First-principles data

Task: estimate the RPA@r²SCAN result for ScB3N4 [Cm, #8].
Answer: ΔHf -0.97 eV per atom

Q: What does DFT (r2SCAN) give for HfTi3Ge4 [Pmmm, #47]?
A: The distance from Ti to its farthest first-shell neighbor is 3.072 angstrom.

Q: What does DFT (PBEsol) give for Mn2IrRu2PtAl2 [P-4m2] (on the lattice of Mn2IrCo2PtAl2)?
A: The magnetic moment per atom is 0.88 μ_B/atom.

Q: What does DFT (r2SCAN) give for In7AlSb8 [Amm2, #38] (remark: doubtful: the gap is so narrow that the bands may be inverted)?
A: The mh* (harmonic average over directions) is 0.047 m₀.

Q: What does DFT (PBEsol) give for Ba4Ni [Fdd2, #43] ((001) plane strained biaxially by -1%)?
A: The DOS near EF (about ±0.2 eV) is 0.876 states/eV per atom, the E_strained − E_unstrained is 0.848 meV/atom and the mean biaxial stress (tension positive) is -0.248 GPa.

Task: estimate the optB88-vdW result for Ti [Pm-3n].
Answer: magnetic moment per atom 0.27 μ_B/atom

Task: estimate the PET-OMat-S (machine-learned potential) result for Hf2ZrV3N6 [P-62m, #189].
Answer: ΔHf -1.22 eV per atom

Q: What does DFT (r2SCAN) give for Ba5YC6 [C2/m, #12] (at the lattice parameters of Ba5YO6)?
A: The DOS near EF (about ±0.4 eV) is 0.997 states/eV per atom.